Calculated properties

| Crystal | Space group | System | Theory | γ_surf [J m-2] |
|---|---|---|---|---|
| Ni3WZn2(101) | P4/mmm | 12.9 Å slab | r²SCAN+rVV10 | 2.71 |
| GaSc3Zn2(11-20) | P-3m1 | 9.3 Å slab | r2SCAN | 1.43 |